Simulation summary

DFT-PBE run on wurtzite gallium nitride (P63mc) finished: lowest optical phonon frequency at Γ (imaginary shown as negative) = 136.2 cm⁻¹, one-third of the trace of the high-frequency dielectric tensor = 6.016, n∞ (orientational average) = 2.453; vs lab value: electronic permittivity 5.35 (wurtzite, high-frequency), refractive index 2.4 (wurtzite, at 555 nm, 300 K)
DFT-PBE run on CrMoN2 (P-3m1) (remark: doubtful) finished: cell volume per atom = 9.1 Å3/atom
DFT-PBEsol run on Al2GaB2N5 (R3m), R3m configuration, 0% heteroatomic pairs finished: a = 2.916 Å, c-axis lattice parameter = 35.89 Å, density ρ = 4.058 g/cm^3, mean nearest-neighbour (NN) spacing = 1.692 Å
PET-OMat-S (machine-learned potential) run on VMoN2 (P-3m1) (remark: without LO-TO splitting) finished: highest Γ-point phonon frequency = 607 cm⁻¹